HSE06 gives Ag2AlFeCl6I2 (No. 1) (superlattice, 2/2 stacking) a net magnetic moment μ of 0.42 μB per atom. r2SCAN gives Eu2Li2Te2HF (P-4m2) (1 + 1 superlattice) a net magnetic moment μ of 1.75 μB per atom. vdW-DF gives hexagonal close-packed nickel a net magnetic moment μ of 0.61 μB per atom. When Ni (Fm-3m) is measured, the saturation moment per atom is 0.604 μB (extrapolated to 0 K). MS-PBEl gives Os2MnCoSn8 (P422) (1 + 1 superlattice) a net magnetic moment μ of 0.28 μB per atom. r2SCAN gives Mn2Ir5Rh5 (No. 51) (superlattice, 2/2 stacking) a net magnetic moment μ of 0.35 μB per atom. r2SCAN gives IrRhCo8 (No. 11) (superlattice, 2/2 stacking) a net magnetic moment μ of 1.64 μB per atom. HSE06 predicts that Sr2FeRuO6 (No. 225) has a net magnetic moment μ of 0.80 μB per atom. PBEsol gives InCrFBrCl (No. 25) (superlattice, 2/2 stacking) a net magnetic moment μ of 0.80 μB per atom. PBEsol predicts that Hf4MnFeIr2 (No. 129) (superlattice, 2/2 stacking) has a net magnetic moment μ of 0.11 μB per atom. PBEsol gives EuCaMgPAs (No. 36) a net magnetic moment μ of 1.40 μB per atom. optPBE-vdW predicts that Mg2CoCd3 (No. 166) has a net magnetic moment μ of 0.12 μB per atom. LDA predicts that NbCu2 (No. 227) (remark: doubtful: a missing or small moment may come from starting with too little spin, or none) has a net magnetic moment μ of 0.00 μB per atom.